## cobalt vanadium oxide (CoV3O8) in P1
r²SCAN+U results
distance to the convex hull: 78 meV per atom
ρ: 2.17 g cm⁻³